First-principles data

Calculations on TiTe4 (space group P4/mcc) with PBEsol + spin-orbit coupling yield a plasma frequency ωp of 1.9 eV, an rms electron speed at EF of 0.39 ×10⁶ m/s, a logarithmic moment ωln of the Eliashberg function of 9.3 meV, a λ-weighted rms phonon frequency √⟨ω²⟩ of 15 meV, a λ⟨ω²⟩ of 51 meV² and a median phonon energy weighted by α²F(ω)/ω of 11 meV.
Calculations on SrMg12 (space group I4/mmm) with r²SCAN yield a plasma frequency ωp of 4.4 eV, an rms electron speed at EF of 0.71 ×10⁶ m/s, an electronic density of states N(EF) for both spin directions of 0.37 per eV per atom, an Eliashberg coupling constant λ of 0.22, an electron–phonon transport coupling constant λtr of 0.21 and a phonon energy at which the cumulative transport electron-phonon coupling reaches half its total of 19 meV.
With r²SCAN, we obtain for Ti3TaAl2C2 (space group P3m1) a plasma frequency ωp of 3.3 eV, an rms electron speed at EF of 0.42 ×10⁶ m/s, a logarithmic moment ωln of the Eliashberg function of 31 meV, a λ-weighted rms phonon frequency √⟨ω²⟩ of 40 meV, a λ⟨ω²⟩ of 310 meV² and a median phonon energy weighted by α²F(ω)/ω of 31 meV.
With PBEsol + spin-orbit coupling, we obtain for Ta5Sb4 (space group I4/m) a plasma frequency ωp of 2.5 eV, an rms electron speed at EF of 0.34 ×10⁶ m/s, an electronic density of states N(EF) for both spin directions of 0.41 per eV per atom, an Eliashberg coupling constant λ of 0.28, an electron–phonon transport coupling constant λtr of 0.28 and a phonon energy at which the cumulative transport electron-phonon coupling reaches half its total of 13 meV.